First-principles data

## PbGe3 (P63mc)
PET-OMat-S (machine-learned potential) results
shear modulus (Hill average): 23.59 GPa
Young's modulus (Hill average): 60.01 GPa
elastic constant C11: 75.03 GPa
elastic constant C12: 31.48 GPa
elastic constant C13: 23.63 GPa
elastic constant C33: 86.79 GPa

## LaGe2 (P6/mmm)
DFT-PBEsol results
remark: without LO-TO splitting
highest zone-center phonon frequency: 198 cm-1